Computed values

- LaYCo17 [R3m]: r²SCAN minimum Co–Co interatomic distance 2.29 Å, shortest Y–Co bond length 2.99 Å, shortest La–Co bond length 3.00 Å
- Mg12Ag6Al [R-3]: r²SCAN shortest Mg–Ag bond length 2.90 Å, shortest Mg–Al bond length 3.05 Å
- Ba6Ir2Ag [P-31m]: r²SCAN shortest Ba–Ir bond length 3.05 Å, shortest Ba–Ag bond length 3.49 Å
- K3Cu8Te2S4 [C2/m]: r²SCAN shortest Cu–S bond length 2.25 Å, shortest Cu–Te bond length 2.63 Å, shortest K–S bond length 3.18 Å
- Ni3RhPt3 [R-3]: r²SCAN shortest Ni–Pt bond length 2.57 Å, shortest Ni–Rh bond length 2.58 Å
- C13H10CdFNO5 [P-1]: r²SCAN+rVV10 shortest Cd–O bond length 2.20 Å
- CaAgAuIn [F-43m]: r²SCAN shortest Ag–In bond length 3.02 Å, shortest Ca–Ag bond length 3.02 Å, shortest Ca–Au bond length 3.02 Å
- HgCd2Cl6 [C2/m]: r²SCAN+rVV10 shortest Cd–Cl bond length 2.64 Å, shortest Hg–Cl bond length 2.68 Å
- Ca2Cu2Au [C2/m]: r²SCAN minimum Cu–Cu interatomic distance 2.39 Å, shortest Cu–Au bond length 2.59 Å, shortest Ca–Cu bond length 2.97 Å
- EuH2P2O7 [C2/c]: r²SCAN shortest H–O bond length 1.02 Å, shortest P–O bond length 1.48 Å, shortest Eu–O bond length 2.41 Å
- IrCuZn [P3m1]: r²SCAN shortest Cu–Zn bond length 2.54 Å, shortest Ir–Zn bond length 2.63 Å
- EuAlSn [P63/mmc]: r²SCAN shortest Al–Sn bond length 2.75 Å, shortest Eu–Al bond length 3.09 Å, shortest Eu–Sn bond length 3.35 Å
- Sc2AuZn [Fm-3m]: r²SCAN shortest Sc–Au bond length 2.91 Å, shortest Sc–Zn bond length 2.91 Å
- Li5HF4 [R-3m]: r²SCAN shortest Li–F bond length 1.99 Å, shortest Li–H bond length 2.01 Å
- CaBe13 [Fm-3c]: r²SCAN minimum Be–Be interatomic distance 2.14 Å, shortest Ca–Be bond length 3.02 Å
- Ba4YCo3O12 [Cm]: r²SCAN+U shortest Co–O bond length 1.77 Å, shortest Y–O bond length 2.15 Å, shortest Ba–O bond length 2.80 Å
- NiTh(PO4)2 [P-3m1]: r²SCAN+U shortest P–O bond length 1.53 Å, shortest Ni–O bond length 2.04 Å, shortest Th–O bond length 2.44 Å
- ZrPt5Ga [P4/mmm]: r²SCAN shortest Pt–Ga bond length 2.54 Å, shortest Zr–Pt bond length 2.83 Å
- Mo3Fe3C [Fd-3m]: r²SCAN shortest Mo–C bond length 2.12 Å, minimum Fe–Fe interatomic distance 2.41 Å
- ZrTi5Zn6 [Immm]: r²SCAN shortest Ti–Zn bond length 2.66 Å, shortest Zr–Zn bond length 2.82 Å
- Y3Zn3Ge2 [Cmcm]: r²SCAN minimum Zn–Zn interatomic distance 2.33 Å, shortest Zn–Ge bond length 2.44 Å, shortest Y–Zn bond length 2.97 Å, shortest Y–Ge bond length 3.01 Å
- Ir2ZrSi [Cmcm]: r²SCAN shortest Ir–Si bond length 2.43 Å, shortest Zr–Si bond length 2.73 Å
- RuIr2Ga3 [Cmmm]: r²SCAN shortest Ru–Ga bond length 2.58 Å, shortest Ir–Ga bond length 2.59 Å
- RhInSn [I4/mmm]: r²SCAN shortest Rh–In bond length 2.73 Å, shortest Rh–Sn bond length 2.75 Å
- Sr2IrZn3 [Fmmm]: r²SCAN shortest Ir–Zn bond length 2.47 Å, shortest Sr–Ir bond length 3.21 Å, shortest Sr–Zn bond length 3.28 Å
- ScPd5Pt6 [Immm]: r²SCAN minimum Pd–Pd interatomic distance 2.76 Å, shortest Sc–Pd bond length 2.76 Å, minimum Pt–Pt interatomic distance 2.77 Å
- YNi3As2 [P-3m1]: r²SCAN shortest Ni–As bond length 2.33 Å, minimum Ni–Ni interatomic distance 2.52 Å, shortest Y–As bond length 2.94 Å
- Rb3OsCl8 [P63mc]: r²SCAN+rVV10 shortest Os–Cl bond length 2.30 Å, shortest Rb–Cl bond length 3.03 Å
- NaPtI4 [C2/m]: r²SCAN+rVV10 shortest Pt–I bond length 2.67 Å, shortest Na–I bond length 3.14 Å
- BiIrS [P21/c]: r²SCAN shortest Ir–S bond length 2.41 Å, shortest Bi–S bond length 2.66 Å
- SrAg2Zn2 [I4/mmm]: r²SCAN minimum Zn–Zn interatomic distance 2.51 Å, shortest Ag–Zn bond length 2.64 Å, shortest Sr–Ag bond length 3.40 Å
- YbTaRu2 [P4/mmm]: r²SCAN shortest Ta–Ru bond length 2.70 Å, shortest Yb–Ru bond length 2.95 Å